| crystal | space group | case | method | remark | result |
|---|---|---|---|---|---|
| Ba3GaSb3 | Pnma | (010) surface, ending in 2 Ba over 2 Sb, from the bulk band edges | r2SCAN+rVV10 | - | IP 3.41 eV |
| V2Te2O9 | P21/c | H at an interstitial site, Δμ at the growth limit of lowest defect ΔHf | r2SCAN with HSE06 band edges | - | formation energy with the Fermi level at midgap -0.08 eV |
| Sr2MgReO6 | I4/m | - | DFT (r2SCAN) | - | enthalpy of formation -2.72 eV atom⁻¹ |
| SrGaTaO5 | C2/c | substitutional Mg impurity at the Ga site | r2SCAN with HSE06 band edges | - | free-to-bound emission linewidth at room temperature (electron capture in charge state 0) 0.76 eV |
| kieserite (MgSO4·H2O) | - | substitutional Li impurity at the Mg site | r2SCAN with HSE06 band edges | further charges may be stable | free-to-bound emission linewidth at room temperature (electron capture in charge state 0) 0.91 eV |
| perovskite KNiF3(210) surface | - | half a layer of KF termination above NiF2, from the bulk band edges | r2SCAN+U | - | IP 6.60 eV |
| rock salt MnN | - | dilute substitutional La impurity at the Mn site | DFT (r2SCAN) | - | solution energy referenced to the solute chemical potential at saturation 3.26 eV; volume difference relative to the pure host 20.3 Å³ per solute atom |
| CuIrSiS4 | Imma | (101) surface, ending in half a plane of Si over Cu | DFT (r2SCAN) | - | outward relaxation of surface Si atoms relative to the slab center 0.04 Å |
| In(TeO3)Br | P21/c | - | r2SCAN+rVV10 | - | Te–O nearest-neighbor distance 1.90 Å; In–O nearest-neighbor distance 2.12 Å; In–Br nearest-neighbor distance 2.72 Å |
| antiperovskite Sr3SnO | - | substitutional Cl impurity at the O site | r2SCAN+rVV10 with HSE06 band edges | - | ε(0/+) − Ev 0.16 eV; Ec − ε(0/+) 0.00 eV |
| SnP4O12(001) surface | Pbcn | O (out of 3 O) termination above O, O, half a layer of P, P, O, 2 O (out of 3 O) and Sn | DFT (r2SCAN) | - | outward relaxation of surface O atoms relative to the slab center 0.07 Å |
| K2PdS2 | Immm | (011) surface, ending in K over S, from the bulk band edges | DFT (r2SCAN) | - | electron affinity χ 2.17 eV |
| InGeTe3 | R-3 | substitutional As impurity at the Te site | r2SCAN+rVV10 with HSE06 band edges | - | ε(-/+) − Ev 0.43 eV; Ec − ε(-/+) 0.72 eV |
| Sc4GeS2(100) surface | Cmcm | Sc4GeS2 termination above Sc4GeS2 | DFT (r2SCAN) | - | γ_surf 1.54 J m-2 |
| (WxNi1−x)2B (x = 0.75) | I4/mcm | substitutionally disordered alloy | DFT (r2SCAN) | The cell didn't keep the structure that is given, since the atoms of one kind of site moved 0.15 Å together, so its values are those of a distorted form | enthalpy of formation -0.17 eV atom⁻¹ |
| TiSn3O8 | Immm | substitutional Al impurity at the Sn site, 2b site (0, 0.5, 0.5) | hybrid DFT (HSE06) | - | ε(0/+) − Ev 0.39 eV; Ec − ε(0/+) 3.39 eV; ε(-/0) − Ev 0.62 eV; Ec − ε(-/0) 3.16 eV |